Crystal & Symmetry & System & Theory & Remark & ω_max(Γ) [cm-1] & observed \\
\hline
AlLa3B & Pm-3m & - & PET-OMat-S (machine-learned potential) & without LO-TO splitting & 180 & - \\
NaNO2 & Imm2 & uniaxial [010] strain of +0.8% & CHGNet 0.3.0 (machine-learned potential) & doubtful: it relaxed to a cell whose proportions differ from the given one's by over 8%; without LO-TO splitting & 1277 & unstrained NaNO2 (ferroelectric, Imm2): highest zone-centre phonon = 1320 cm⁻¹ (298 K, A1 internal mode nu1, only TO modes listed) \\
AgBiPI & R3m & - & r2SCAN+D4 & without LO-TO splitting & 260 & - \\
In2GaAs2Sb & P-3m1 & -1.6% biaxial strain in the (0001) plane & GGA-PBE & without LO-TO splitting & 129 & - \\